LAK on r²SCAN geometries run on low-density non-crystalline InGaZnO₄ (mass density 4.75 g/cm³), Zn atom (neighbours O at 1.92 and 1.94 Å; H at 1.53 Å; nearest metal Zn at 2.87 Å; 1.53 Å from the defect) at an O vacancy holding one H (charge -1; as H on metal; the missing O was bonded to 2 In and 1 Zn; nearest metals In at 1.4 Å, In at 2.4 Å, Zn at 2.6 Å, Ga at 3.1 Å and In at 3.7 Å) (remark: such values missed their lab check; a learned potential made the glass; metals trap two of the electrons, and in HSE06 such forms are almost never as stable as charge +1) finished: zinc-67 quadrupolar coupling C_Q = 52.0 MHz, EFG tensor asymmetry = 0.60
LAK on r²SCAN geometries run on amorphous oxide with a metal composition of In:Ga:Zn = 1:3:6, Zn atom (bonded to 4 O; to 5 O without the defect; 2.88 Å from the defect) at interstitial H (charge -1; as H on metal; nearest metals Zn at 1.6 Å, Zn at 1.7 Å, Ga at 2.3 Å, Zn at 2.9 Å and Zn at 3.0 Å) (remark: such values missed their lab check; a learned potential made the glass; usually not the lowest form at this charge) finished: zinc-67 quadrupolar coupling C_Q = 13.5 MHz
LAK on r²SCAN geometries run on amorphous oxide with a metal composition of In:Ga:Zn = 1:1:2, Zn atom (bonded to 4 O; 2.29 Å from the defect) at interstitial H (charge +1; as a hydroxyl; nearest metals Zn at 2.3 Å, Ga at 2.4 Å, Ga at 2.7 Å, Zn at 2.9 Å and Zn at 3.1 Å) (remark: such values missed their lab check; a learned potential made the glass; includes a lasting rearrangement of the glass) finished: zinc-67 quadrupolar coupling C_Q = -17.5 MHz